* Fe4Co3Pd in P4/mmm, No. 123, P4/mmm ordering, 33% unlike pairs: PBE (remark: doubtful: it includes the strain energy of another functional's geometry) E − E(Im-3m ordering) -30.18 meV atom⁻¹
* CsRb3Au4 in P4/mmm, P4/mmm order with 50% unlike pairs: PET-OMAD-S (machine-learned potential) E − E(Im-3m ordering) -0.144 meV atom⁻¹